According to PBEsol, the (010) surface of LiBi2 [Cmcm] (slab thickness = 22.9 Å) has a DOS within ~0.2 eV of E_F of 0.366 states/eV per atom.